compound & space group & system & measured & method & work function [eV] \\
\hline
Sr2IrO4 & I4/mmm & (101) surface, ending in Sr over O & - & r²SCAN & 2.23 \\
ZrRuRhAl & F-43m & (100) facet, outermost layer ZrAl, subsurface RuRh & - & r²SCAN & 3.62 \\
Cu3Au-type TiZn3 & - & (100) facet, outermost layer 2 Zn, subsurface TiZn & - & r²SCAN & 3.66 \\
AlTi3N2 & P63/mmc & (10-11) surface, ending in Al (out of AlTiN) over Ti, TiN (out of AlTiN), Ti, N, AlN (out of AlTiN) and Ti & - & r²SCAN & 3.74 \\
Y5In3 & P63/mcm & (0001) surface, ending in 2 Y over Y3In3 & - & r²SCAN & 2.48 \\
BiSn3Se6 & P21/m & (100) surface, ending in Sn over Se and SnSe & - & r2SCAN+rVV10 & 4.90 \\
Hf3TaN & Pm-3m & (110) facet, outermost layer HfTaN, subsurface 2 Hf & - & r²SCAN & 3.16 \\
Pd3Be & Cmcm & (001) facet, outermost layer Pd, subsurface PdBe & - & r²SCAN & 4.46 \\
Y3Co3Al & Cmcm & (001) facet, outermost layer Y, subsurface Co & - & r²SCAN & 3.07 \\
ZrMnP & Pnma & (001) surface, ending in Zr over P & - & r²SCAN & 3.58 \\
α-tungsten monoboride & I41/amd & (101) facet, outermost layer W, subsurface B & - & r²SCAN & 4.57 \\
Sr2CaMg & P4mm & (100) facet, outermost layer half a plane of SrCa, subsurface SrMg & - & r²SCAN & 2.80 \\
BaRhRuO6 & P312 & (10-10) surface, ending in Rh over 2 O & - & r²SCAN & 5.38 \\
LaMg5Ir2 & Immm & (011) surface, ending in half a plane of Mg over Ir & - & r²SCAN & 3.29 \\
Sc2MgTi & P4/mmm & (100) surface, ending in Ti (out of MgTi) over 2 Sc & - & r²SCAN & 3.42 \\
Nb3B4 & Immm & (011) surface, ending in B over B and B & Nb3B4 (Immm): work function = 3.88 eV (extrapolated to 0 K from linear high-temperature dependence) & r²SCAN & 5.44 \\
PuSbTe & P4/nmm & (001) facet, outermost layer Te, subsurface Pu & - & r2SCAN+rVV10 & 4.88 \\
ScRh3C & Pm-3m & (100) facet, outermost layer ScRh, subsurface Rh2C & - & r²SCAN & 3.95 \\
Sc2AuZn & P4/mmm & (110) facet, outermost layer AuZn, subsurface 2 Sc & - & r²SCAN & 4.31 \\
PrAlGe & I41md & (001) surface, ending in half a plane of Al over Ge & - & r²SCAN & 4.20 \\
Fe3Si4 & C2/m & (010) surface, ending in Fe3Si4 over Fe3Si4 & - & r²SCAN & 4.61 \\
ErCuIn & P-62m & (0001) facet, outermost layer Cu2In3, subsurface Er3Cu & - & r²SCAN & 4.35 \\
Ti2Rh & I4/mmm & (001) facet, outermost layer Rh, subsurface Ti & - & r²SCAN & 4.02 \\
MgAuGa & P-62m & (11-20) facet, outermost layer Ga, subsurface 2 Mg & - & r²SCAN & 3.83 \\
Ba10Al3Ge7 & P63/mcm & (10-11) facet, outermost layer AlGe, subsurface Ba & - & r²SCAN & 2.56 \\
CaCr2Al20 & Fd-3m & (110) surface, ending in half a plane of CrAl over 2 Al & - & r²SCAN & 4.28 \\
Ta11Ru & Immm & (011) facet, outermost layer half a plane of Ru, subsurface Ta & - & r²SCAN & 3.90 \\
MgMnV(PO4)2F2 & P-1 & (010) facet, outermost layer O, subsurface F & - & r²SCAN & 5.18 \\
RhCu2 & P-3m1 & (0001) facet, outermost layer Cu, subsurface Rh & - & r²SCAN & 5.01 \\
TiP2 & Pnma & (001) surface, ending in half a plane of P over P and Ti & - & r²SCAN & 4.60 \\
Mg2InGa2 & P4/mbm & (210) facet, outermost layer half a plane of In, subsurface Ga & - & r²SCAN & 3.92 \\
CaAu4Al8Si & P4mm & (100) facet, outermost layer CaAu2Al4, subsurface Au2Al4Si & - & r²SCAN & 4.22 \\